B₃N₂P(100) (#44), d_slab = 8.3 Å
functional: rSCAN
VBM depth below vacuum: 6.21 eV

AlB₂, (101̄1)-cut slab, approx. thickness 12 Å, Mn instead of the outermost Al
functional: PBEsol
mean density of states in a window of roughly ±0.2 eV centred on E_F: 0.301 states/eV per atom
spin polarization near the Fermi level: -37.47 %
largest on-site spin moment: 2.838 μ_B

ordered PbTe₀.₅S₀.₅(112̄0) (#166), d_slab = 8.7 Å
functional: r2SCAN
VBM depth below vacuum: 4.82 eV

TaW, (100) film, about 8 Å thick, with Mo for the outermost Ta
functional: PBE
mean density of states in a window of roughly ±0.2 eV centred on E_F: 1.208 states/eV per atom

In₂GaAl₂As₅ (#8)
functional: PW91
m_e*: 0.05 m₀

MgCdZnHgTe₄ (#39)
functional: PBEsol
atomic volume: 32.8 Å^3/atom

Ta₃MoWC₅ (#44)
functional: PBE
formation energy per atom: -0.33 eV/atom

B₂NP(112̄0) (#160), d_slab = 5.8 Å
functional: HSE06
VBM depth below vacuum: 5.86 eV